Within r²SCAN, Cu₂CdTiS₄ [I4̄] is found to have a net magnetization of 0.00 μ_B/atom.
Within r2SCAN+rVV10, ZnTe [Pa-3] is found to have a ρ_calc of 6.18 g/cm3, a formation energy with respect to competing phases of 105 meV per atom and a cohesive energy Ec of 2.52 eV/atom. Experimentally, ZnTe (F-43m) has a cohesive energy of 109 kcal/mol, or 2.36 eV per atom. Experimentally, ZnTe (zincblende, F-43m) has a density of 5.636 g/cm³.
ordered Rb₀.₂₅Na₀.₂₅Li₁.₅Si₂O₅ [P2/m] was studied in r2SCAN+rVV10, where its shear modulus of elasticity equals 22 GPa and its Young modulus equals 59 GPa.
Within r²SCAN, LiSrGaN2 [P-1] is found to have a heat of formation of -0.73 eV/atom.
SiB₂S [I4̄2d] was studied in r²SCAN, where its bulk modulus equals 138 GPa.
Ni₃Pt₇B [Cmcm] was studied in r²SCAN, where its ρ_calc equals 17.19 g/cm3, its formation energy with respect to competing phases equals 70 meV per atom, its cohesive energy Ec equals 5.55 eV/atom and its Fermi-level density of states equals 0.72 per eV per atom.
Within r²SCAN, KLiMn2As2 [P4/nmm] is found to have a computed minimum direct band gap of 1.34 eV.
Ba₃SnO [P6₃/mmc] was studied in r2SCAN+rVV10, where its bulk modulus equals 33 GPa.
Within r²SCAN, the neutral Mn vacancy in Y₂MnSi₄ [Amm2] (μ_Mn at the Mn-rich limit) is found to have a defect formation energy of -0.18 eV.
Sr23HgSi8O40 [P2] was studied in r²SCAN, where its shear modulus of elasticity equals 47 GPa and its Young modulus equals 111 GPa.
KTaSe₂ [P6₃/mmc] was studied in r2SCAN+rVV10, where its heat of formation equals -1.10 eV/atom.
Interstitial H in HgBe7Te8 [Pm] was studied in r2SCAN+rVV10, against HSE06's band edges, where its donor depth below Ec equals 1.34 eV, its energy of the defect's acceptor level (E_VBM = 0) equals 0.24 eV, its depth of the deepest CTL from the closest band edge equals 0.24 eV and its ΔE_form(H_i, q = +1) at the VBM equals 1.66 eV.
Co₂CuTe [P3̄m1] was studied in r²SCAN, where its largest local moment equals 2.13 μB, its μ_0M_s equals 0.00 T, its Fermi-level spin polarization magnitude equals 0.00 % and its energy change from FM to the most stable non-FM ordering equals -5 meV per magnetic atom.
Y₂CuAu₃ [Cm] was studied in r²SCAN, where its heat of formation equals -0.74 eV/atom.
W₅Mo₄S₃₀(0001) [P3] (against: water) was studied in HSE06, as a correction to r2SCAN+rVV10, where its IP (HSE06) equals 6.09 eV and its electron affinity χ calculated with HSE06 equals 3.81 eV.
BaAl₃ [Cmcm] was studied in r²SCAN, where its heat of formation equals -0.26 eV/atom.
W₅O₁₂F₆ [P1] was studied in HSE, where its computed minimum direct band gap equals 3.97 eV.
Ga₂Sn₂S₅ [Pna2₁] was studied in r²SCAN, where its shear modulus of elasticity equals 17 GPa and its Young modulus equals 42 GPa.
defect pyrochlore TlTaO₃ was studied in r2SCAN+rVV10, where its computed minimum direct band gap equals 1.40 eV.
Cd₁₀P₂O₄S₉F₄ [I4̄] was studied in r2SCAN with spin-orbit coupling, where its Rashba-like share of the spin pattern at the bottom of the conduction band (r2SCAN meta-GGA) equals 0.00 % and its valley splitting energy at the top of the valence band with the r2SCAN meta-GGA equals 0.000 meV.
Ag₂In₆Ga₂As₇Te₃ [C2] was studied in r²SCAN, where its heat of formation equals -0.32 eV/atom.
Within r2SCAN+U (on a learned potential's structures, which DFT didn't relax again where its forces were small, with any size correction from that potential's own relaxations), La3AcTi4O14 [R-3m] (ion: O, by: vacancy, directions: 3) is found to have a 3D O vacancy migration barrier of 0.65 eV.
Within r²SCAN, Cs₄B₅C₂₅ [Amm2] is found to have a volume of 14.9 Å^3/atom.
Zn₁₂As₇Te₂ [C2/m] was studied in r²SCAN, where its volume equals 22.1 Å^3/atom.